KSrHfBiO₆ (space group F-43m), -1.5% (111) biaxial strain
functional: GGA-PBE
remark: doubtful
direction-averaged hole mass mh (harmonic mean): 1.380 m₀

Ga₅AlN₆ (space group P31m)
functional: GGA-PBEsol
direction-averaged hole mass mh (harmonic mean): 0.471 m₀

La₂PbTiO₆ (space group R-3), +2.4% (0001) biaxial strain
functional: GGA-PBE
direction-averaged hole mass mh (harmonic mean): 1.221 m₀
energy difference ΔE with respect to the unstrained lattice: 13.69 meV per atom
half-trace of the in-plane stress tensor (compression negative): 5.951 GPa

Sr₂ZrTiO₆ (space group P4/mcc)
functional: PBE+U
remark: doubtful
direction-averaged hole mass mh (harmonic mean): 2.209 m₀

ordered Ga₀.₅Al₀.₅P (space group P3m1), uniaxial strain ∥ [0001]: -0.8%
functional: BLYP
direction-averaged hole mass mh (harmonic mean): 0.298 m₀

GeSi2N4 (space group Pm), at 10 GPa
functional: GGA-PBEsol
direction-averaged hole mass mh (harmonic mean): 1.148 m₀

rhombohedral potassium niobate (space group R3m), -1% (0001) biaxial strain
functional: GGA-PBEsol
remark: doubtful: the result may have an error that comes from the set-up or the analysis
direction-averaged hole mass mh (harmonic mean): 1.412 m₀

TiSiC₂ (space group P6₃mc), uniaxial strain ∥ [1-100]: -3%
functional: GLLB-SC
direction-averaged hole mass mh (harmonic mean): 0.730 m₀